Crystal  Method  Remark  Result
amorphous InSiGaWOx (In:Si:Ga:W = 61:21:11:7)  r2SCAN+rVV10  a learned potential made the glass; this method failed its lab check; its conductivities tend to be low  Allen–Feldman κ at 600 K 0.769 W/(m K)
amorphous La59Ta31Zr5Te5 oxide  r2SCAN+rVV10  a learned potential made the glass; this method failed its lab check; its conductivities tend to be low  Allen–Feldman κ at 600 K 0.781 W/(m K)
amorphous TaHfOx (Ta:Hf = 63:37)  r2SCAN+rVV10  a learned potential made the glass; this method failed its lab check; its conductivities tend to be low  Allen–Feldman κ at 100 K 0.370 W/(m K); Allen–Feldman κ at 150 K 0.496 W/(m K); Allen–Feldman κ at 200 K 0.589 W/(m K); Allen–Feldman κ at 250 K 0.658 W/(m K); Allen–Feldman κ at 400 K 0.777 W/(m K); Allen–Feldman κ at 500 K 0.816 W/(m K)
amorphous As15Ge12Se63Te10  r2SCAN+rVV10  a learned potential made the glass; this method failed its lab check; its conductivities tend to be low  Allen–Feldman κ at 100 K 0.123 W/(m K); Allen–Feldman κ at 150 K 0.129 W/(m K); Allen–Feldman κ at 200 K 0.132 W/(m K); Allen–Feldman κ at 250 K 0.133 W/(m K); Allen–Feldman κ at 400 K 0.135 W/(m K); Allen–Feldman κ at 500 K 0.135 W/(m K)
amorphous Ge–As–Se (27 at.% Ge, 22 at.% As and 51 at.% Se)  r2SCAN+rVV10  a learned potential made the glass; this method failed its lab check; its conductivities tend to be low  Allen–Feldman κ at 100 K 0.146 W/(m K); Allen–Feldman κ at 150 K 0.157 W/(m K); Allen–Feldman κ at 200 K 0.161 W/(m K); Allen–Feldman κ at 250 K 0.164 W/(m K); Allen–Feldman κ at 400 K 0.167 W/(m K); Allen–Feldman κ at 500 K 0.168 W/(m K)
amorphous Ge25As15Te60  r2SCAN+rVV10  a learned potential made the glass; this method failed its lab check; its conductivities tend to be low  Allen–Feldman κ at 100 K 0.123 W/(m K); Allen–Feldman κ at 150 K 0.128 W/(m K); Allen–Feldman κ at 200 K 0.129 W/(m K); Allen–Feldman κ at 250 K 0.130 W/(m K); Allen–Feldman κ at 400 K 0.131 W/(m K); Allen–Feldman κ at 500 K 0.131 W/(m K)
amorphous HfZrMgAlOx (Hf:Zr:Mg:Al = 31:24:23:22)  r2SCAN+rVV10  a learned potential made the glass; this method failed its lab check; its conductivities tend to be low  Allen–Feldman κ at 600 K 1.12 W/(m K)
amorphous Ge34Se30Te26S10  r2SCAN+rVV10  a learned potential made the glass; this method failed its lab check; its conductivities tend to be low  Allen–Feldman κ at 100 K 0.130 W/(m K); Allen–Feldman κ at 150 K 0.137 W/(m K); Allen–Feldman κ at 200 K 0.140 W/(m K); Allen–Feldman κ at 250 K 0.142 W/(m K); Allen–Feldman κ at 400 K 0.144 W/(m K); Allen–Feldman κ at 500 K 0.144 W/(m K)
amorphous SiPOx (Si:P = 76:24)  r2SCAN+rVV10  a learned potential made the glass; this method failed its lab check; its conductivities tend to be low  Allen–Feldman κ at 600 K 1.11 W/(m K)
amorphous Sn–As–Sb–Te (8 at.% Sn, 50 at.% As, 12 at.% Sb and 30 at.% Te)  r2SCAN+rVV10  a learned potential made the glass; this method failed its lab check; its conductivities tend to be low  Allen–Feldman κ at 600 K 0.154 W/(m K)
amorphous AlKCaSiOx (Al:K:Ca:Si = 38:25:21:16)  r2SCAN+rVV10  a learned potential made the glass; this method failed its lab check; its conductivities tend to be low  Allen–Feldman κ at 100 K 0.425 W/(m K); Allen–Feldman κ at 150 K 0.566 W/(m K); Allen–Feldman κ at 200 K 0.657 W/(m K); Allen–Feldman κ at 250 K 0.718 W/(m K); Allen–Feldman κ at 400 K 0.816 W/(m K); Allen–Feldman κ at 500 K 0.847 W/(m K)
amorphous Ta77Y23 oxide  r2SCAN+rVV10  a learned potential made the glass; this method failed its lab check; its conductivities tend to be low  Allen–Feldman κ at 600 K 0.850 W/(m K)
amorphous BiAlWTeOx (Bi:Al:W:Te = 39:21:10:30)  r2SCAN+rVV10  a learned potential made the glass; this method failed its lab check; its conductivities tend to be low  Allen–Feldman κ at 600 K 0.539 W/(m K)
amorphous GaInSnZnOx (Ga:In:Sn:Zn = 29:29:29:13)  r2SCAN+rVV10  a learned potential made the glass; this method failed its lab check; its conductivities tend to be low  Allen–Feldman κ at 100 K 0.454 W/(m K); Allen–Feldman κ at 150 K 0.600 W/(m K); Allen–Feldman κ at 200 K 0.699 W/(m K); Allen–Feldman κ at 250 K 0.768 W/(m K); Allen–Feldman κ at 400 K 0.874 W/(m K); Allen–Feldman κ at 500 K 0.906 W/(m K)
amorphous Al-Si-O-N (cation ratio Al:Si = 54:46, N/(N+O) = 0.49)  r2SCAN+rVV10  a learned potential made the glass; this method failed its lab check; its conductivities tend to be low  Allen–Feldman κ at 600 K 1.62 W/(m K)
amorphous AlZrOx (Al:Zr = 60:40)  r2SCAN+rVV10  a learned potential made the glass; this method failed its lab check; its conductivities tend to be low  Allen–Feldman κ at 100 K 0.476 W/(m K); Allen–Feldman κ at 150 K 0.721 W/(m K); Allen–Feldman κ at 200 K 0.908 W/(m K); Allen–Feldman κ at 250 K 1.05 W/(m K); Allen–Feldman κ at 400 K 1.28 W/(m K); Allen–Feldman κ at 500 K 1.35 W/(m K)
amorphous Ge–Si–As–Se (11 at.% Ge, 10 at.% Si, 17 at.% As and 62 at.% Se)  r2SCAN+rVV10  a learned potential made the glass; this method failed its lab check; its conductivities tend to be low  Allen–Feldman κ at 100 K 0.124 W/(m K); Allen–Feldman κ at 150 K 0.132 W/(m K); Allen–Feldman κ at 200 K 0.136 W/(m K); Allen–Feldman κ at 250 K 0.138 W/(m K); Allen–Feldman κ at 400 K 0.140 W/(m K); Allen–Feldman κ at 500 K 0.141 W/(m K)
amorphous BiPbTaOx (Bi:Pb:Ta = 53:33:14)  r2SCAN+rVV10  a learned potential made the glass; this method failed its lab check; its conductivities tend to be low  Allen–Feldman κ at 600 K 0.467 W/(m K)
amorphous Ge–Si–Te (50 at.% Ge, 11 at.% Si and 39 at.% Te)  r2SCAN+rVV10  a learned potential made the glass; this method failed its lab check; its conductivities tend to be low  Allen–Feldman κ at 100 K 0.159 W/(m K); Allen–Feldman κ at 150 K 0.169 W/(m K); Allen–Feldman κ at 200 K 0.174 W/(m K); Allen–Feldman κ at 250 K 0.176 W/(m K); Allen–Feldman κ at 400 K 0.178 W/(m K); Allen–Feldman κ at 500 K 0.179 W/(m K)
amorphous Al2O3-P2O5 (37.5 mol% P2O5, balance Al2O3)  r2SCAN+rVV10  a learned potential made the glass; this method failed its lab check; its conductivities tend to be low  Allen–Feldman κ at 100 K 0.428 W/(m K); Allen–Feldman κ at 150 K 0.609 W/(m K); Allen–Feldman κ at 200 K 0.742 W/(m K); Allen–Feldman κ at 250 K 0.839 W/(m K); Allen–Feldman κ at 400 K 1.01 W/(m K); Allen–Feldman κ at 500 K 1.07 W/(m K)
amorphous SiCaYOx (Si:Ca:Y = 72:17:11)  r2SCAN+rVV10  a learned potential made the glass; this method failed its lab check; its conductivities tend to be low  Allen–Feldman κ at 100 K 0.417 W/(m K); Allen–Feldman κ at 150 K 0.563 W/(m K); Allen–Feldman κ at 200 K 0.661 W/(m K); Allen–Feldman κ at 250 K 0.731 W/(m K); Allen–Feldman κ at 400 K 0.854 W/(m K); Allen–Feldman κ at 500 K 0.900 W/(m K)
amorphous Ta71Ti23Ba6 oxide  r2SCAN+rVV10  a learned potential made the glass; this method failed its lab check; its conductivities tend to be low  Allen–Feldman κ at 100 K 0.348 W/(m K); Allen–Feldman κ at 150 K 0.470 W/(m K); Allen–Feldman κ at 200 K 0.558 W/(m K); Allen–Feldman κ at 250 K 0.624 W/(m K); Allen–Feldman κ at 400 K 0.737 W/(m K); Allen–Feldman κ at 500 K 0.774 W/(m K)
amorphous AlMgZrOx (Al:Mg:Zr = 66:22:12)  r2SCAN+rVV10  a learned potential made the glass; this method failed its lab check; its conductivities tend to be low  Allen–Feldman κ at 600 K 1.60 W/(m K)
an amorphous solid of 67.5% SiO2, 32.5% Na2O by moles  r2SCAN+rVV10  a learned potential made the glass; this method failed its lab check; its conductivities tend to be low  Allen–Feldman κ at 600 K 0.825 W/(m K)
amorphous In67Sn18Zn9Al6 oxide  r2SCAN+rVV10  a learned potential made the glass; this method failed its lab check; its conductivities tend to be low  Allen–Feldman κ at 100 K 0.443 W/(m K); Allen–Feldman κ at 150 K 0.588 W/(m K); Allen–Feldman κ at 200 K 0.690 W/(m K); Allen–Feldman κ at 250 K 0.760 W/(m K); Allen–Feldman κ at 400 K 0.866 W/(m K); Allen–Feldman κ at 500 K 0.897 W/(m K)
amorphous SiBCN (atomic ratio Si:B:C:N = 16:8:46:30, mass density 2.898 g cm⁻³)  r2SCAN+rVV10  a learned potential made the glass; the alloy has partly unmixed; this method failed its lab check; its conductivities tend to be low  Allen–Feldman κ at 600 K 2.15 W/(m K)
amorphous AlBaSiSrOx (Al:Ba:Si:Sr = 54:25:16:5)  r2SCAN+rVV10  a learned potential made the glass; this method failed its lab check; its conductivities tend to be low  Allen–Feldman κ at 600 K 0.807 W/(m K)
amorphous Ti78Zr22 oxide  r2SCAN+rVV10  a learned potential made the glass; this method failed its lab check; its conductivities tend to be low  Allen–Feldman κ at 600 K 1.38 W/(m K)
amorphous ZnHfSnOx (Zn:Hf:Sn = 74:15:11)  r2SCAN+rVV10  a learned potential made the glass; this method failed its lab check; its conductivities tend to be low  Allen–Feldman κ at 100 K 0.459 W/(m K); Allen–Feldman κ at 150 K 0.598 W/(m K); Allen–Feldman κ at 200 K 0.694 W/(m K); Allen–Feldman κ at 250 K 0.761 W/(m K); Allen–Feldman κ at 400 K 0.861 W/(m K); Allen–Feldman κ at 500 K 0.891 W/(m K)
amorphous B–C–N (26 at.% B, 48 at.% C and 26 at.% N, mass density 2.574 g cm⁻³)  r2SCAN+rVV10  a learned potential made the glass; this method failed its lab check; its conductivities tend to be low  Allen–Feldman κ at 600 K 2.69 W/(m K)
amorphous TiPbOx (Ti:Pb = 88:12)  r2SCAN+rVV10  a learned potential made the glass; this method failed its lab check; its conductivities tend to be low  Allen–Feldman κ at 600 K 1.21 W/(m K)
amorphous AsSeS (atomic ratio As:Se:S = 20:40:40)  r2SCAN+rVV10  a learned potential made the glass; this method failed its lab check; its conductivities tend to be low  Allen–Feldman κ at 100 K 0.123 W/(m K); Allen–Feldman κ at 150 K 0.129 W/(m K); Allen–Feldman κ at 200 K 0.132 W/(m K); Allen–Feldman κ at 250 K 0.133 W/(m K); Allen–Feldman κ at 400 K 0.135 W/(m K); Allen–Feldman κ at 500 K 0.135 W/(m K)